With HSE06 on r²SCAN geometries, we obtain for an extra Y atom in organosilicate glass (SiCOH) with CH2 as a quarter of its bridges (Fermi level at mid-gap) (remark: not checked against measurements; the glass is a bond-switching model) a ground-state charge state of 1 e. Calculations on 90° Shockley partial dislocation with an Pd interstitial in Si in Fd-3m (Burgers vector 1/6⟨112⟩, line along ⟨110⟩, glide plane (111), core structure: glide set, with the double-period reconstruction, one defect per 15.4 Å of line) with HSE06 on r²SCAN geometries (remark: not checked against measurements) yield a lowest-formation-energy charge state in the dislocation core, E_F at midgap of 0.00 e and a thermodynamically stable defect charge state in bulk, midgap Fermi level of 0.00 e. With HSE06 on r²SCAN geometries, we obtain for copper on the gallium sublattice at the Ga-core 30° Shockley partial dislocation in GaSb in F-43m (Burgers vector 1/6⟨112⟩, line along ⟨110⟩, glide plane (111), core structure: glide set, with its core atoms paired along the line, one defect per 17.3 Å of line) (remark: not checked against measurements; an electronic state is unsure) a lowest-formation-energy charge state in the dislocation core, E_F at midgap of 0.00 e, a thermodynamically stable defect charge state in bulk, midgap Fermi level of -2 e, a 0/-2 charge-state transition energy at the dislocation core, referenced to the bulk valence band edge of 0.53 eV, a charge transition level ε(0/-1) in the bulk, relative to the VBM of 0.07 eV and a charge transition level ε(-1/-2) in the bulk, relative to the VBM of 0.18 eV. Calculations on Y_Al at an (a+c)-type threading mixed dislocation in AlN in P6_3mc (slip vector 1/3⟨11-23⟩, slip plane (1-100), line sense [0001], minimum-energy core found, single defect in a cell 10.0 Å long along the line) with HSE06 on r²SCAN geometries (remark: not checked against measurements) yield a lowest-formation-energy charge state in the dislocation core, E_F at midgap of 0.00 e, a thermodynamically stable defect charge state in bulk, midgap Fermi level of 0.00 e and a 0/-1 charge-state transition energy at the dislocation core, referenced to the bulk valence band edge of 3.76 eV. Calculations on a single Mo impurity atom in densified SiO2 glass (E_F − E_VBM = E_g/2) with PBEsol on r²SCAN geometries (remark: not checked against measurements; the glass is a bond-switching model; this method may prefer other sites) yield a ground-state charge state of 1 e. With DD-PBE0 on r²SCAN geometries, we obtain for an Ti atom dissolved interstitially in amorphous Al2O3 (E_F − E_VBM = E_g/2) (remark: not checked against measurements; a learned potential made the glass) a ground-state charge state of 3 e. With HSE06 on r²SCAN geometries, we obtain for an Rh atom dissolved interstitially in amorphous ZnSnO3 (E_F − E_VBM = E_g/2) (remark: not checked against measurements; a learned potential made the glass) a ground-state charge state of 3 e. With HSE06 on r²SCAN geometries, we obtain for substitutional F on the C site at the C-core 90° Shockley partial in the basal plane of SiC in P6_3mc (4H polytype, Burgers vector 1/3⟨1-100⟩, line along ⟨11-20⟩, glide plane (0001), core structure: glide set, with the single-period reconstruction, one defect per 12.3 Å of line) (remark: not checked against measurements) a lowest-formation-energy charge state in the dislocation core, E_F at midgap of 1 e and a thermodynamically stable defect charge state in bulk, midgap Fermi level of 1 e. Calculations on an Ru atom dissolved interstitially in amorphous Y2Si2O7 (E_F − E_VBM = E_g/2) with PBEsol on r²SCAN geometries (remark: not checked against measurements; a learned potential made the glass) yield a ground-state charge state of 2 e. With r²SCAN+rVV10 on r²SCAN geometries, we obtain for an Mg atom dissolved interstitially in amorphous Zn2SiO4 (E_F − E_VBM = E_g/2) (remark: not checked against measurements; a learned potential made the glass) a ground-state charge state of 2 e. With HSE06 on r²SCAN geometries, we obtain for In substituting for Ga at the P core of a 90° Shockley partial in GaP in F-43m (Burgers vector 1/6⟨112⟩, line along ⟨110⟩, glide plane (111), core structure: glide set, with the double-period reconstruction, one defect per 15.4 Å of line) (remark: not checked against measurements) a lowest-formation-energy charge state in the dislocation core, E_F at midgap of -2 e and a thermodynamically stable defect charge state in bulk, midgap Fermi level of 0.00 e. With HSE06 on r²SCAN geometries, we obtain for Co_Ga at an (a+c)-type threading mixed dislocation in GaN in P6_3mc (slip vector 1/3⟨11-23⟩, slip plane (1-100), line sense [0001], minimum-energy core found, single defect in a cell 10.4 Å long along the line) (remark: not checked against measurements) a lowest-formation-energy charge state in the dislocation core, E_F at midgap of 0.00 e, a thermodynamically stable defect charge state in bulk, midgap Fermi level of -1 e, a 0/-1 charge-state transition energy at the dislocation core, referenced to the bulk valence band edge of 1.80 eV, a charge transition level ε(+1/0) in the bulk, relative to the VBM of 0.08 eV and a charge transition level ε(0/-1) in the bulk, relative to the VBM of 1.48 eV.